r2SCAN gives the (111) face of double perovskite Cs2InSbCl6 (another cut) a surface energy γ of 0.12 J/m^2.

r2SCAN+rVV10 gives the (42-3) face of monoclinic Mg3In4Te9 [C2] a surface energy γ of 0.49 J/m^2.

r2SCAN+rVV10 predicts that the (001) face of tetragonal Sr2ScO3Cl [P4/nmm] has a surface energy γ of 0.29 J/m^2.

r2SCAN predicts that the (211) face of cubic Nb3Ni [Pm-3n] (no spin) has a surface energy γ of 2.42 J/m^2.

r2SCAN gives the (101) face of triclinic Ca8Ti7SiO24 [P-1] a surface energy γ of 1.23 J/m^2.

r2SCAN gives the (221) face of cubic ScPtZn2 [Fm-3m] a surface energy γ of 1.57 J/m^2.

r2SCAN+rVV10 gives the (01-12) surface of Co4Pd [R-3m] a surface energy γ of 2.30 J/m^2.

r2SCAN predicts that the (301) face of monoclinic LiBe4P3 [Cm] has a surface energy γ of 0.52 J/m^2.

r2SCAN predicts that the (001) face of orthorhombic Fe3Co3Ga2 [Pmmm] has a surface energy γ of 2.24 J/m^2.

r2SCAN gives the (301) surface of Ca4IrAlSi2 [I4/mcm] (remark: perhaps lowered by a distortion) a surface energy γ of 0.89 J/m^2.

r2SCAN gives the (001) face of tetragonal VMn4B3 [I4/mcm] a surface energy γ of 2.32 J/m^2.

r2SCAN predicts that the (10-11) face of hexagonal TiMoN2 [P63/mmc] has a surface energy γ of 1.15 J/m^2.

r2SCAN gives the (10-11) face of rhombohedral Ba6MgF14 [R-3] a surface energy γ of 0.40 J/m^2.

r2SCAN+rVV10 gives the (001) surface of BaCl2 [I41/amd] a surface energy γ of 0.26 J/m^2.

r2SCAN+U predicts that the (101) surface of KFePdF6 [I4/mmm] has a surface energy γ of 0.83 J/m^2.

r2SCAN predicts that the (30-1) face of monoclinic Sc3ZrO6 [P21/m] has a surface energy γ of 1.28 J/m^2.

r2SCAN gives the (100) surface of Fe5Ga2Al [I4/mmm] a surface energy γ of 1.27 J/m^2.

r2SCAN gives the (110) face of cubic ClF6 [Im-3m] (another cut) a surface energy γ of 0.03 J/m^2.

r2SCAN gives the (211) surface of Cs6MgSn8 [Pa-3] (remark: perhaps lowered by a distortion) a surface energy γ of 0.21 J/m^2.

r2SCAN gives the (001) face of orthorhombic Ta24Os5Au3 [C222] a surface energy γ of 2.88 J/m^2.

r2SCAN predicts that the (001) face of monoclinic ZrTi3CrMn3Fe4 [Pm] has a surface energy γ of 2.52 J/m^2.

r2SCAN gives the (11-21) face of hexagonal Li2O [P-6] (remark: perhaps lowered by a distortion) a surface energy γ of 0.74 J/m^2.

r2SCAN gives the (021) surface of Ni12Ga7GeAs4 [P1] (no spin) a surface energy γ of 1.41 J/m^2.

r2SCAN+rVV10 gives the (10-11) face of rhombohedral ScZr2NbFe8 [R3m] a surface energy γ of 2.64 J/m^2.